DFT results

formula & symmetry & system & method & remark & result \\
\hline
BaSrHfTiO6 & P4/nmm, #129 & (001) in-plane biaxial strain of -2.25% & DFT-PBE & - & hole conductivity effective mass (directional harmonic mean) 1.479 mₑ; strain energy 15.99 meV/atom; avg. in-plane stress (+ = tension) -8.747 GPa \\
TlLaTa2O7 & P4/mmm & - & DFT-PBEsol & doubtful & hole conductivity effective mass (directional harmonic mean) 1.344 mₑ \\
AlB3N4 & Imm2, #44 & under 0.5 GPa pressure & PBE+D3(BJ) & doubtful & hole conductivity effective mass (directional harmonic mean) 1.107 mₑ \\
MoTeBr & F-43m, #216 & - & DFT-PBE & - & hole conductivity effective mass (directional harmonic mean) 3.607 mₑ \\